- m-HfO2, hafnium–oxygen divacancy (VHf–VO), charge -3, spin 1/2, on the O site with 3 Hf at a mean 2.08 Å, about C1 symmetry: r²SCAN on HSE06 geometries net spin magnetization summed over all Hf sites 0.69 electrons, net spin magnetization summed over all O sites 0.31 electrons